OsReTiSi (F-43m) by PBE -> crystallographic density Dx 13.44 g/cm³, energy relative to the most stable decomposition products 142 meV atom⁻¹, cohesive energy 6.97 eV per atom, electronic density of states at the Fermi level N(EF) 0.44 per eV per atom
Co5Nb3B2 (P4/mbm) by r2SCAN -> crystallographic density Dx 8.53 g/cm³, energy relative to the most stable decomposition products 56 meV atom⁻¹, cohesive energy 5.84 eV per atom, electronic density of states at the Fermi level N(EF) 0.57 per eV per atom
InBi2Te3Cl3 (Cm) by r²SCAN+rVV10 -> crystallographic density Dx 5.62 g/cm³, energy relative to the most stable decomposition products 56 meV atom⁻¹, cohesive energy 2.87 eV per atom
MnCsN2 (Fd-3m) by r²SCAN+rVV10 -> crystallographic density Dx 5.54 g/cm³, energy relative to the most stable decomposition products 56 meV atom⁻¹, cohesive energy 3.87 eV per atom, electronic density of states at the Fermi level N(EF) 0.44 per eV per atom
chromium antimony triselenide (Pnma) by r2SCAN -> crystallographic density Dx 5.62 g/cm³, cohesive energy 3.30 eV per atom
TiHg (P4/nmm) by r2SCAN -> crystallographic density Dx 10.86 g/cm³, cohesive energy 2.61 eV per atom, electronic density of states at the Fermi level N(EF) 0.71 per eV per atom
CuVO2 (R-3m) by r2SCAN -> crystallographic density Dx 5.51 g/cm³, energy relative to the most stable decomposition products 109 meV atom⁻¹, cohesive energy 5.42 eV per atom
millerite (nickel(II) sulfide) (R3m) by PBE -> crystallographic density Dx 5.44 g/cm³, energy relative to the most stable decomposition products 9 meV atom⁻¹, cohesive energy 4.28 eV per atom, electronic density of states at the Fermi level N(EF) 0.51 per eV per atom; vs experimental value: density = 5.5 g/cm³ (rhombohedral), cohesive energy = 4.12 eV per atom (millerite)
bromine (Cmcm) by r²SCAN+D3 -> crystallographic density Dx 4.16 g/cm³, energy relative to the most stable decomposition products -13 meV atom⁻¹; vs experimental value: Br (solid, Cmce): density = 3.937 g/cm³ (solid at melting point)
Ba3CsSiCl3 (Pm-3m) by r2SCAN -> crystallographic density Dx 3.81 g/cm³, energy relative to the most stable decomposition products 20 meV atom⁻¹, cohesive energy 3.74 eV per atom, electronic density of states at the Fermi level N(EF) 0.06 per eV per atom
V3TeI7 (Cm) by r²SCAN+U+rVV10 -> crystallographic density Dx 5.31 g/cm³, energy relative to the most stable decomposition products 126 meV atom⁻¹
Ni4SrO8 (R-3m) by r²SCAN+U -> crystallographic density Dx 4.50 g/cm³, energy relative to the most stable decomposition products 30 meV atom⁻¹
LaTaON2 (Pna21) by PBE -> crystallographic density Dx 8.96 g/cm³, energy relative to the most stable decomposition products -45 meV atom⁻¹, cohesive energy 7.17 eV per atom
B9O (C2/m) by r2SCAN -> crystallographic density Dx 2.55 g/cm³, energy relative to the most stable decomposition products 26 meV atom⁻¹, cohesive energy 6.32 eV per atom
NiMnO3 (P6322) by r2SCAN -> crystallographic density Dx 5.51 g/cm³, energy relative to the most stable decomposition products 149 meV atom⁻¹, cohesive energy 4.88 eV per atom
MgCaTe2 (P-42_1m) by r2SCAN -> crystallographic density Dx 4.12 g/cm³, energy relative to the most stable decomposition products 102 meV atom⁻¹, cohesive energy 3.48 eV per atom
sodium orthogermanate (P-43m) by PBEsol -> crystallographic density Dx 3.20 g/cm³
δ-triphosphorus pentanitride (C2/c) by PBE -> crystallographic density Dx 4.30 g/cm³, energy relative to the most stable decomposition products 339 meV atom⁻¹, cohesive energy 4.52 eV per atom; vs experimental value: P3N5 (γ, Imm2): density = 3.65 g/cm³
Ba3AgCoFeO8 (P3m1) by r²SCAN+U -> crystallographic density Dx 5.80 g/cm³, energy relative to the most stable decomposition products 60 meV atom⁻¹
ZnCuBS3 (C222) by r2SCAN -> crystallographic density Dx 4.13 g/cm³, cohesive energy 3.96 eV per atom
UCrBa2O6 (Fm-3m) by r2SCAN -> crystallographic density Dx 7.63 g/cm³, cohesive energy 6.24 eV per atom
ordered Cs0.5Rb0.5AlTiO4 (P-4) by r2SCAN -> crystallographic density Dx 3.06 g/cm³, energy relative to the most stable decomposition products 6 meV atom⁻¹, cohesive energy 5.96 eV per atom
V2Ta8Os2O7 (Cmmm) by PBE -> crystallographic density Dx 13.75 g/cm³, energy relative to the most stable decomposition products 115 meV atom⁻¹, cohesive energy 7.52 eV per atom, electronic density of states at the Fermi level N(EF) 0.37 per eV per atom
PdRu3 (P6_3/mmc) by r2SCAN -> crystallographic density Dx 12.27 g/cm³, energy relative to the most stable decomposition products 67 meV atom⁻¹, cohesive energy 5.68 eV per atom, electronic density of states at the Fermi level N(EF) 0.73 per eV per atom
RuDySi (Pnma) by PBE -> crystallographic density Dx 8.99 g/cm³, energy relative to the most stable decomposition products -15 meV atom⁻¹, electronic density of states at the Fermi level N(EF) 0.80 per eV per atom
Rh9Sr2B6 (P6/mmm) by r2SCAN -> crystallographic density Dx 8.23 g/cm³, energy relative to the most stable decomposition products -28 meV atom⁻¹, cohesive energy 5.84 eV per atom, electronic density of states at the Fermi level N(EF) 0.22 per eV per atom
Ir3Rh3Sc2B (Fmm2), spin-restricted by r2SCAN -> crystallographic density Dx 12.85 g/cm³, cohesive energy 6.60 eV per atom, electronic density of states at the Fermi level N(EF) 0.458 per eV per atom
tetragonal YLF by r2SCAN -> crystallographic density Dx 4.00 g/cm³, energy relative to the most stable decomposition products -10 meV atom⁻¹, cohesive energy 5.59 eV per atom; vs experimental value: density = 3.99 g/cm³ (scheelite, 300 K)
Ti2Sr7O11 (I4/mmm) by r2SCAN -> crystallographic density Dx 4.93 g/cm³, cohesive energy 5.87 eV per atom
strontium mononitride (Cmce) by r2SCAN -> crystallographic density Dx 4.70 g/cm³, energy relative to the most stable decomposition products 148 meV atom⁻¹, cohesive energy 3.82 eV per atom
AgFe2O2(AsO4) (Fdd2) by PBE -> crystallographic density Dx 3.95 g/cm³, energy relative to the most stable decomposition products 16 meV atom⁻¹, cohesive energy 4.47 eV per atom
CaK2Si4 (P2_1/m), spin-restricted by r2SCAN -> crystallographic density Dx 1.96 g/cm³, cohesive energy 3.44 eV per atom